{"formula": "amorphous InGaZnO4", "case": "O atom (bonded to 1 In, 2 Ga and 1 Zn; 3.24 Å from the defect) at an O vacancy holding one H (charge -1; as H on metal; the missing O was bonded to 1 In, 1 Ga and 1 Zn; nearest metals In at 1.9 Å, Ga at 2.1 Å, Zn at 2.1 Å, Ga at 2.8 Å and Ga at 3.2 Å)", "xc": "HSE06 on r2SCAN geometries", "remark": "such values missed their lab check; a learned potential made the glass; it may ionize in a larger cell; metals trap two of the electrons, and in HSE06 such forms are almost never as stable as charge +1", "oxygen-17 quadrupolar coupling C_Q [MHz]": -1.54}